Computed values

crystal	system	functional	remark	result
antimony at the Σ9 (221)[1-10] symmetric tilt grain boundary in fcc copper	substituting for Cu 3.4 Å from the boundary plane, one solute atom per 0.77 nm²	DFT-r2SCAN	this method missed its lab check	segregation energy from a substitutional site in bulk Cu (negative if bound) 0.01 eV
low-density amorphous structure of InGaZnO4 at 5.24 grams per cubic centimetre	O atom (bonded to 2 Ga and 1 Zn; 3.79 Å from the defect) at an O vacancy holding two H (charge 0; as two H on metals; the missing O was bonded to 2 Ga and 1 Zn; nearest metals Ga at 1.7 Å, Ga at 1.9 Å, Zn at 3.4 Å, In at 3.9 Å and Ga at 4.1 Å)	DFT-r2SCAN	not checked against measurements; a learned potential made the glass; with the core hole its sign may differ	initial-state O 1s binding-energy shift (relative to its element's mean in the defect-free film) 0.20 eV; initial-state O 1s binding-energy shift (relative to the same atom without the defect) 0.04 eV